Magnesium replacing silicon in Si4Ge3C in P-43m, cubic (1/16 substitution) was studied in DFT-PBE, where its electronic DOS in a window of about ±0.4 eV centered on the Fermi energy equals 0.202 states/eV per atom.
rock salt HfN was studied in WC, where its electronic DOS in a window of about ±0.4 eV centered on the Fermi energy equals 0.307 states/eV per atom.
Within DFT-PBE, palladium replacing rhodium in RhPt2 in P-3m1, trigonal (+1.5% biaxial strain in the (0001) plane (cubic {111}), 11.1% Pd substitution) is found to have an electronic DOS in a window of about ±0.4 eV centered on the Fermi energy of 1.668 states/eV per atom.
A neutral zirconium-site vacancy in ordered Hf0.5Zr0.5N in P4/mmm, tetragonal (biaxial ε∥ = +1% on (001), 32 atoms/cell) was studied in r²SCAN+rVV10, where its electronic DOS in a window of about ±0.4 eV centered on the Fermi energy equals 0.298 states/eV per atom.
Within DFT (LDA), Cr3Ge2 in P-6m2, hexagonal is found to have an electronic DOS in a window of about ±0.4 eV centered on the Fermi energy of 0.826 states/eV per atom.
SnPtSe4 in P2/m, monoclinic was studied in r²SCAN+rVV10, where its electronic DOS in a window of about ±0.4 eV centered on the Fermi energy equals 0.058 states/eV per atom.
Within LAK, gallium replacing silicon (site 1 of 4) in TiNbSi4 in Pmma, orthorhombic (12.5% Ga substitution) (remark: doubtful: the average over energy may be far from the value at the Fermi level itself, and can even change the other way) is found to have an electronic DOS in a window of about ±0.4 eV centered on the Fermi energy of 0.279 states/eV per atom.
Within revTPSS, Sc2MnAlC in P4/mmm, tetragonal is found to have an electronic DOS in a window of about ±0.4 eV centered on the Fermi energy of 0.393 states/eV per atom.
Sb substituting for As in rock-salt SnAs in Fm-3m (6.25% Sb) was studied in DFT-PBE, where its electronic DOS in a window of about ±0.4 eV centered on the Fermi energy equals 0.392 states/eV per atom.
Within rSCAN, Bi substituting for Nb in 1T-NbSe2 in P-3m1 (25% Bi) is found to have an electronic DOS in a window of about ±0.4 eV centered on the Fermi energy of 0.399 states/eV per atom.
Within DFT-r2SCAN, Se in Pm-3m, cubic is found to have an electronic DOS in a window of about ±0.4 eV centered on the Fermi energy of 0.490 states/eV per atom.
Indium replacing tin in a sheet of SnO (12.5% In substitution) was studied in DFT-PBE (remark: doubtful: the average over energy may be far from the value at the Fermi level itself, and can even change the other way), where its electronic DOS in a window of about ±0.4 eV centered on the Fermi energy equals 0.184 states/eV per atom.
Oxygen replacing nitrogen (site 3 of 3) in YSc5N6 in P-3m1, trigonal (16.7% O substitution) was studied in DFT-PBEsol, where its electronic DOS in a window of about ±0.4 eV centered on the Fermi energy equals 0.142 states/eV per atom.
Nickel replacing platinum in half-Heusler LuPtBi (25% Ni substitution) was studied in SCAN, where its electronic DOS in a window of about ±0.4 eV centered on the Fermi energy equals 0.061 states/eV per atom.
Within DFT-PBE, Mn substituting for Ti in Ti2CoNiSi8 in Cmmm (1 in 4) is found to have an electronic DOS in a window of about ±0.4 eV centered on the Fermi energy of 0.377 states/eV per atom and a spin polarisation of the electronic states near the Fermi level of 1.29 %.
Y3InAs2Br6 in Fmmm, orthorhombic was studied in WC, where its electronic DOS in a window of about ±0.4 eV centered on the Fermi energy equals 0.434 states/eV per atom.